At the r2SCAN level, the (010) facet of orthorhombic rubidium phosphate (Rb3PO4) [Pnma] (terminated by Rb over O) shows a vertical relaxation of surface rubidium (negative towards the centre of the slab) of -0.20 Å.

According to HSE06, the (001) facet of tetragonal barium triselenide (BaSe3) [P-421m] (terminated by 2 Se over Se, from the bulk band edges) has a CBM depth below vacuum of 4.55 eV.

According to r2SCAN, a configurationally random alloy of Mn3.75Zr1.25Si3 [P63/mcm] has a mean magnitude of m_s(Mn) inside atomic spheres of 3.11 Bohr magnetons, a mean magnitude of m_s(Zr) inside atomic spheres of 0.15 Bohr magnetons and a mean magnitude of m_s(Si) inside atomic spheres of 0.12 Bohr magnetons.

At the r2SCAN+rVV10 level, a (114)-oriented tetragonal In3AgAs2S2 surface [P-4m2] (terminated by In3AgAs2S2 over In3AgAs2S2) shows a vertical relaxation of surface arsenic (negative towards the centre of the slab) of 0.30 Å and a vertical relaxation of surface silver (negative towards the centre of the slab) of -0.60 Å.

At the r2SCAN level, a (001)-oriented tetragonal BiNi2Y5 surface [I4/mcm] (terminated by half a plane of Bi over 2 Y) shows a surface formation energy of 0.80 J m⁻².

According to r2SCAN+rVV10 with HSE06 band edges, a V_O center in triclinic C3H12NNaO8P2 [P-1] (2i site at (0.4, 0.34, 0.58), in equilibrium with the host's decomposition products) (remark: further charges may be stable) has a defect formation energy at the valence band maximum (q = 0) of 1.15 eV, a defect formation energy at the valence band maximum (q = -1) of 7.43 eV and a defect formation energy at the valence band maximum (q = -2) of 12.00 eV.

According to HSE06, a Ga_Li center in GaLiSi2O6 clinopyroxene [C2/c] (remark: further charges may be stable; The perfect crystal gains by a distortion that a defect or a carrier set off in another calculation, so it is probably unstable at 0 K, and these numbers are for the undistorted form) has an E(2+/+) - E_VBM of 3.79 eV, an E_CBM - E(2+/+) of 2.73 eV, an E(+/0) - E_VBM of 4.16 eV and an E_CBM - E(+/0) of 2.35 eV.

At the HSE06 level, W_In–C_O in bixbyite indium oxide (remark: the host may rearrange around C_O–W_In(+8); C_O–W_In(+8) may not be converged; a level of C_O–W_In may be missing) shows a total magnetisation (charge state +8) of 1 Bohr magnetons.